[HSE06] WAg₈ intermetallic [I4/mmm, no. 139]: D(E) averaged from about 0.2 eV below to about 0.2 eV above E_F = 0.363 states/eV per atom
[RPA@r2SCAN] AsNSc₂ [P4/mmm, no. 123] (remark: doubtful: it includes the strain energy of another functional's geometry): formation energy from the elements = -1.17 eV per atom